When Mg4Ge3Se5Te2 (R3m) (-1% biaxial strain in the (0001) plane) is calculated with mBEEF, the CBM effective mass is 0.26 mₑ.